Simulation summary

Q: What does scalar-relativistic CCSD(T) give for the H–As pair (neutral atoms, isolated) (lowest state found, referenced to the free atoms) (remark: not checked against measurements)?
A: The interaction energy (0.6 Å apart) is 45.89 eV, the interaction energy (0.7 Å apart) is 26.98 eV, the interaction energy (0.8 Å apart) is 15.20 eV, the interaction energy (0.9 Å apart) is 7.806 eV, the interaction energy (1 Å apart) is 3.207 eV and the interaction energy (1.1 Å apart) is 0.392 eV.

Task: estimate the DFT (r2SCAN) result for H at an interstitial site paired with the Sn vacancy (H_i–V_Sn) in α-SnO (charge -1, atom: Sn with 4 O at 2.12 to 2.34 Å, 3.5 Å from the defect).
Answer: Bader charge of Sn (ground state) 1.32 e and change in the Bader charge of Sn (from the perfect crystal) 0.00 e

Q: What does HSE06-D3//r2SCAN+rVV10 give for N2O on α-cristobalite SiO2(101) with 4.9 single silanols per nm² (non-dissociative adsorption, θ = 0.61 nm⁻²) (remark: the same calculation in r2SCAN+rVV10 missed its lab check)?
A: The adsorption energy (negative if bound) is -0.27 eV.

Q: What does PBE0-D3(BJ)//ωB97X-D3(BJ) give for the gas-phase ion-pair formation e⁻ + Ir(acac)(cod) → Ir(cod)⁺ + acac⁻ + e⁻ (acac: acetylacetonato, cod: 1,5-cyclooctadiene) (remark: not checked against measurements)?
A: The thermochemical threshold energy at 0 K is 8.16 eV.

Q: What does r2SCAN+rVV10 give for a gain peak (mostly the antisymmetric Si-H stretch of SiH3 bonded to Si) in the infrared difference spectrum (after less before, reacting groups only, field normal to the surface, 20 cm-1 line width) of the step Si2H6(g) → Si2H5* + H* (at an adatom and the nearest rest atom (bare Si and bare Si)) on clean Si(111)-2×2 with adatoms (computational cell 1.5 nm² in area) (remark: not checked against measurements; this method's intensities are noisy on Si and Ge, and weak ones by twofold or more; the product may have lower forms)?
A: The infrared intensity gained (per cell, as that of one line of the same height) is 61 km/mol.

Q: What does HISS + transition-state theory with r2SCAN prefactors give for oxygen vacancy in amorphous mixed In–Zn oxide, metal ratio In:Zn = 2:1 (averaged across sites) (remark: a learned potential made the glass; not checked against measurements)?
A: The log10 of the lowest-barrier hop's rate per second (charge +2, the vacancy moves, at 100 °C) is 3.3, the log10 of the lowest-barrier hop's rate per second (charge +2, the vacancy moves, at 250 °C) is 6.1 and the log10 of the lowest-barrier hop's rate per second (charge +2, the vacancy moves, at 400 °C) is 7.5.

Task: estimate the r2SCAN+rVV10 result for Y,Sc-codoped polar orthorhombic (Pca2_1) HfO2 with Y on 6.25% and Sc on 6.25% of the cation sites and compensating vacancies on 3.12% of the O sites (zero stress, one Hf28Y2Sc2O62 special quasirandom structure (SQS)).
Answer: mean Born effective charge of Y 3.93 e, mean Born effective charge of Hf 5.14 e, mean Born effective charge of Sc 3.95 e and mean Born effective charge of O -2.57 e

Q: What does optB88-vdW//rev-vdW-DF2 give for CH3CHNH* → CH3CNH* + H* on Rh(111) (remark: not checked against measurements)?
A: The reaction energy (each species adsorbed separately) is -0.28 eV.